DFT results

| compound | space group | case | method | remark | surface energy [J/m²] |
|---|---|---|---|---|---|
| GeHfO4(100) surface | No. 65 | film thickness 6.6 Å | WC | doubtful: it includes the strain energy of another functional's geometry | 0.8 |